First-principles data

HISS+SOC run on Hg4PbSeTe4 (#44) (remark: doubtful) finished: mh* (harmonic average over directions) = 0.398 mₑ
r2SCAN run on Cu3NiMg2 (#166) finished: volume = 14 A^3/atom
r2SCANh run on indium(III) phosphide finished: calculated Eg^dir = 1.591 eV; vs expt.: band gap = 1.34 eV (298 K)
PET-OMAD-S+D3(BJ) (machine-learned potential) run on cubic double perovskite barium zinc tungstate finished: G_VRH = 64.96 GPa, Young's modulus (Voigt–Reuss–Hill average) = 169.4 GPa, νH = 0.304, polycrystalline longitudinal sound velocity = 5.391 km/s, isotropic aggregate VS = 2.862 km/s, Debye characteristic temperature from elastic data = 405.2 K
PBEsol run on Ga4Cu2VZr (#99) finished: frequency of the lowest Γ-point optical mode (negative values denote imaginary frequencies) = 77.27 cm⁻¹
LDA run on NiPd2CoSi4 (#6) finished: calculated VBM–CBM gap = 0.0 eV
MACE-MPA-0 (machine-learned potential) run on AgPd2Ca2 (#15) finished: ΔHf = -0.6 eV per atom
r2SCAN run on Pd4Cd5 (C2/m) finished: volume = 17 A^3/atom
PBEsol run on D019 Ti3In (P63/mmc), +1% biaxial strain in the (0001) plane finished: density of electronic states g(E) within roughly 0.2 eV on either side of the Fermi level = 0.993 states/eV per atom, E_strained − E_unstrained = 1.441 meV per atom, avg. in-plane stress (+ = tension) = 2.228 GPa
HSE12 run on TiSi2-type Al2Ru, +1% biaxial strain in the (001) plane finished: calculated Eg^dir = 1.887 eV
LC-ωPBE run on elemental silicon (#136) (remark: doubtful: it includes the strain energy of another functional's geometry) finished: total energy with respect to the P43212 structure = -27.68 meV per atom
PBEsol run on CdMg3CsP3 (#25) finished: bulk modulus = 32 GPa
PBEsol run on CaMnCl6 (R-3) finished: Debye characteristic temperature from elastic data = 255.3 K
PBEsol run on Pd6Zn2B (#225) finished: ΔHf = -0.4 eV per atom
r2SCAN+D3(BJ) run on trichloromethane (#173), at 3 GPa finished: calculated Eg^dir = 5.204 eV
LDA run on Ga2Au4FeMn (#123) finished: elastic stiffness constant C44 = 61.11 GPa, largest local spin magnetic moment μ_spin = 3.675 μ_B, magnetocrystalline anisotropy per atom (positive favours an easy axis over an easy plane) = -0.059 meV per atom, MAE density (easy axis if positive) = -0.626 MJ/m³, orbital moment of the most magnetic element = -0.009 μ_B